First-principles data

With r2SCAN meta-GGA, we obtain for the (100) surface of BaSc2F8 (C2/m) a surface energy per unit area of 0.40 J/m^2.

Calculations on Ca3 Cd1 O4 (Pmmn, No. 59) with HSE06 hybrid DFT yield a formation energy from the elements of -2.46 eV per atom.

Calculations on the (210) surface plane of Hf1 Si2 Zr2 (P4/mbm, No. 127) with r2SCAN meta-GGA yield an electron work function of 3.73 eV.

Calculations on Fe3Co4Al (P4/mmm) with r2SCAN meta-GGA yield a largest atom-resolved magnetic moment of 3.07 μ_B, a saturation magnetization of 1.90 T, an unsigned degree of spin polarisation at EF of 74 % and an energy of the lowest non-ferromagnetic order relative to the ferromagnetic state of 250 meV per magnetic atom.